First-principles data

Calculations on a Si atom (bonded to 4 O at 1.57 to 1.81 Å; 0.0 Å from the defect's centre; 4.0 Å into the amorphous SiO2 from the interface) at a Si dangling bond (backed by three O) (charge +1; 4.0 Å into the amorphous SiO2 from the interface) in a stack of Si(110)–SiO₂ interface with HSE06 ΔSCF (remark: atoms' shifts narrowly missed their lab check; one small model of the interface; atoms move off their sites; the frozen core made Si's shifts 12% too large in test molecules; includes this model's interface dipole) yield a BE(Si 2p) − mean BE(Si 2p inside defect-free Si) of 5.21 eV.